DFT results

We ran r2SCAN+rVV10 on a ferroelectric o-phase (Pca21) Hf0.5Zr0.5O2 (111) layer between two grounded Ru (0001) contacts (6 cation planes thick, ordered alloy, hcp Ru strained to fit the film, abrupt single-domain model, polarization counted from cubic fluorite, with W in place of the metal of the electrode's first plane at its top interface, polarized away from the top interface, at the interface that the polarization points away from) (remark: not checked against measurements) and found that its interfacial separation (outermost film cations to first electrode plane) is 2.84 Å, its buckling Δz of the first electrode plane is 0.52 Å, its electrode Bader charge (half nearest the interface) is 2.36 e/nm², its avg. Bader charge, outermost film O is -1.27 e and its maximum protrusion of film oxygen beyond the film's outermost cations is 1.73 Å.